Computed values

compound & space group & functional & lowest optical phonon at the zone centre (negative if imaginary) [cm⁻¹] & mean electronic relative permittivity & mean lattice thermal conductivity at 300 K [W/(m K)] & lattice thermal conductivity across the c axis at 300 K [W/(m K)] & mean lattice thermal conductivity at 300 K with a single isotope of each element [W/(m K)] & long-wavelength refractive index (mean over directions) \\
\hline
Ga$_2$Al$_3$N$_5$ & R3m & PBEsol & 93.84 & 5.065 & 122.4 & 147.7 & 130.4 & 2.251 \\